First-principles data

- Ag₂MnSnS₄ in I4̄2m: DFT-r2SCAN net magnetization 0.0 μ_B/atom
- Ag2SiS3 in Cc, -3% uniaxial strain along [010]: MS0 cell volume per atom 21 Å³ per atom
- TiAlCu₂ in P4/nmm: EAM (force field) (remark: doubtful: it relaxed to a cell whose proportions differ from the given one's by over 8%) elastic stiffness coefficient c11 67.51 GPa, elastic stiffness coefficient c12 83.71 GPa, elastic stiffness coefficient c13 75.38 GPa, elastic stiffness coefficient c33 96.96 GPa, elastic stiffness coefficient c44 49.57 GPa
- ordered CaMg₂Te₂.₅S₀.₅ in C2/m: DFT-r2SCAN longitudinal wave speed c_L in a polycrystal 4.440 km/s, aggregate shear-wave velocity V_S 2.549 km/s, Debye temperature derived from elastic moduli 281.8 K
- AgAuCuTaTe4 in P222: DFT-r2SCAN (remark: without LO-TO splitting) highest optical phonon frequency at Γ 207 1/cm
- Pd₂Sn₃ in P3̄m1, in the unit cell of Pd₂Ga₃: DFT-HSE06 electronic DOS in a window of about ±0.2 eV centered on the Fermi energy 0.334 states/eV per atom
- Mn₃Si (trimanganese silicide) in P6₃/mmc, in the unit cell of Mn₃Ge: vdW-DF2 computed band gap E_g 0.0 eV [observed: unstrained Mn3Si (Fm-3m): band gap 0 eV (metallic, no gap)]
- ZrRuS in F4̄3m: PET-OMat-S (machine-learned potential) polycrystalline shear modulus in the Voigt-Reuss-Hill approximation 63.57 GPa, aggregate Young's modulus Y (VRH) 164.6 GPa, elastic stiffness coefficient c11 201.8 GPa, elastic stiffness coefficient c12 99.51 GPa, elastic stiffness coefficient c44 73.52 GPa, polycrystalline Poisson's ratio ν (Hill average) 0.295